With PBEsol ΔSCF on r2SCAN+rVV10 geometries, we obtain for a C atom (in C2H4O2; bonded to 2 O and C, and to C of the surface) of reacted acetic acid (turned into C3H7O2 (with CH3 from the slab, on Si)) on amorphous SiO2 with 2.1 OSiMe3 and 2.1 OH per nm² (adsorption density 0.69 nm⁻²) (remark: its lab check passed, but had no case like this; one small patch, and a learned potential made the glass; the surface is metastable, as it has a lower form; other products may be lower) a C 1s binding energy (referenced to the vacuum level of the adsorbate-free surface, calibrated to one measured line) of 292.69 eV.